When Ba substituting for K in FrKCl2 in R-3m (1 in 7) is calculated with AM05 (remark: doubtful: the moment doesn't fit the electron count, so bands are partly filled on this k-mesh), the net spin magnetic moment per cell is 0.749 Bohr magnetons and the largest on-site spin moment is 0.041 Bohr magnetons. We ran r²SCAN on a La atom occupying a Sc lattice site (8-fold site) in rhombohedral Sc4IrPt2Zn in R-3m (1 in 16) and found that its density of states within about 0.4 eV of the Fermi energy is 0.536 states/eV per atom. We ran PBEsol on a neutral Al vacancy defect in tetragonal FeAlSi in I4mm (27-atom cell) and found that its density of states within about 0.4 eV of the Fermi energy is 0.239 states/eV per atom, its electron spin polarization in an energy window around EF is 47.03 %, its net spin magnetic moment per cell is 6 Bohr magnetons and its largest on-site spin moment is 0.866 Bohr magnetons. When a neutral Pt-on-Al antisite in MgPt2Al in P4/mmm (32-atom cell, from the pure elements) is calculated with HSE06 (remark: doubtful: it includes the strain energy of another functional's geometry), the defect formation enthalpy ΔHf is 1.98 eV.